Computed values

[r2SCAN+rVV10] PrBi (space group Fm-3m): elastic constant (C11) = 141 GPa, elastic constant (C12) = 13.6 GPa, elastic constant (C44) = 20.9 GPa
[r²SCAN] BaYPd2Al4 (space group Amm2): electrons per atom (filled shells, Al 3p) = 2.4, band centre from the Fermi level (filled shells, Al 3p) = -2.71 eV
[r2SCAN+rVV10] α-CdIn2Se4: mean Bader charge (Cd) = 0.77 e, mean Bader charge (In) = 1.13 e, mean Bader charge (Se) = -0.76 e
[r2SCAN+U] CrNbF6 (space group I4/mmm): mean spins with what they induce (Cr) = 4 μB, mean spins with what they induce (Nb) = 1 μB
[r²SCAN] ZrTa3Nb4 (space group P4/mmm): reflectance (450 nm) = 48 %, reflectance (550 nm) = 43 %, reflectance (633 nm) = 57 %, reflectance (650 nm) = 61 %
[r2SCAN+rVV10] GdPSeS3 (space group P-1): energy above hull = 26 meV/atom, cohesive energy = 4.44 eV/atom, density = 4.04 g/cm³
[r2SCAN+rVV10] RbSnBrF2 (space group P21/m): energy above hull = 47 meV/atom, cohesive energy = 3.74 eV/atom, density = 4.11 g/cm³, formation energy with spin-orbit coupling = -2.228 eV/atom
[r²SCAN] LaYAgAl (space group P4mm): nearest neighbours (Y–Ag) = 3.06 Å, nearest neighbours (Y–Al) = 3.14 Å, nearest neighbours (La–Al) = 3.28 Å
[r²SCAN] YMnFeP2 (space group I-4m2): field gradient Vzz (Y) = -3.26 ×10²¹ V/m², field gradient's asymmetry (Y) = 0.32, field gradient Vzz (Mn) = -1.27 ×10²¹ V/m², field gradient's asymmetry (Mn) = 0.75, quadrupole coupling size (Mn) = 10.1 MHz, highest NQR line (Mn) = 2.80 MHz
[r²SCAN] Ca6MgAg2 (space group Immm): mean Bader charge (Ca) = 1.14 e, mean Bader charge (Mg) = -2.15 e, mean Bader charge (Ag) = -2.33 e
[r2SCAN+rVV10] SrTcO4I (space group C2/m): energy above hull = 27 meV/atom, cohesive energy = 5.01 eV/atom, density = 3.85 g/cm³, formation energy with spin-orbit coupling = -1.940 eV/atom
[r2SCAN+rVV10] Ba2SrYSe4 (space group P2/m): field gradient Vzz (Sr) = 1.83 ×10²¹ V/m², field gradient's asymmetry (Sr) = 0.45, quadrupole coupling size (Sr) = 13.5 MHz, highest NQR line (Sr) = 2.21 MHz, field gradient Vzz (Y) = 1.32 ×10²¹ V/m², field gradient's asymmetry (Y) = 0.81
[r²SCAN] EuIr2Si2 (space group I4/mmm): shear modulus = 106 GPa, Young's modulus = 255 GPa, Poisson ratio = 0.21, density = 11.5 g/cm³, hydrostatic bulk modulus = 140 GPa, universal anisotropy index = 0.25
[r2SCAN shifted to the HSE06 gap] Gd2TiO5 (space group P21/c): onset of direct absorption at 1 per μm = 5.72 eV, computed onset above band gap = 0.19 eV, onset of direct absorption at 10 per μm = 6.03 eV, direct absorption at 589 nm = 0.00 per μm, efficiency of an ideal solar cell 0.5 μm thick by direct absorption = 0.0 %
[r2SCAN+rVV10] Tl4Nb2S11 (space group P-1): electron density of states mass = 6.4 m_e, effective density of conduction states at 300 K = 4.1e+20 per cm³, distance to the next conduction band = 0.01 eV, hole mass = 1.7 m_e, hole density of states mass = 2.6 m_e, effective density of valence states at 300 K = 1.1e+20 per cm³
[r²SCAN] Sc2Mg2CuAuZn2 (space group P-4m2): resistivity times mean free path along worst axis = 12.7 ×10⁻¹⁶ Ω m²
[r²SCAN] C15 YFe2 (space group Fd-3m): mean Bader basin volume (Y) = 15.3 Å³, mean Bader basin volume (Fe) = 17.3 Å³
[r²SCAN] GdFeC2 (space group Amm2): formation energy = -0.24 eV per atom
[r2SCAN with spin–orbit coupling] K2NaAlO3 (space group Cmme): valence spin splitting = 0.00 meV, valence spin splitting coefficient α = 0.00 eV Å, conduction spin splitting = 0.00 meV, conduction spin splitting coefficient α = 0.00 eV Å
[r²SCAN] La2MgAlO6 (space group R-3): field gradient Vzz (O) = 1.66 ×10²¹ V/m², field gradient's asymmetry (O) = 0.32, quadrupole coupling size (O) = 1.03 MHz, highest NQR line (O) = 0.302 MHz
[r2SCAN+rVV10] AgC4O2Br2 (space group P21/c): nearest neighbours (C–O) = 1.25 Å, nearest neighbours (C–C) = 1.39 Å, nearest neighbours (C–Br) = 1.88 Å, nearest neighbours (Ag–O) = 2.20 Å
[r²SCAN] CrCo5Ir6 (space group Immm): states at the Fermi level = 1.04 per eV per atom
[r²SCAN] LaMgNiSi2 (space group I-4m2): nearest neighbours (Si–Si) = 2.42 Å, nearest neighbours (Mg–Si) = 2.53 Å, nearest neighbours (Ni–Si) = 2.53 Å, nearest neighbours (La–Si) = 3.19 Å
[r²SCAN] ScZr3Zn8 (space group P3m1): bulk modulus = 106 GPa